| formula | symmetry | case | method | result | lab value |
|---|---|---|---|---|---|
| rutile TiO2 | P42/mnm | -2% uniaxial strain along [100] | HSEsol | calculated band gap 3.31 eV | unstrained TiO2 (rutile, P42/mnm): band gap 3.0 eV (direct) |
| GaB4N5 | No. 160 | - | PBEsol | mean atomic volume 6.9 Å^3/atom | - |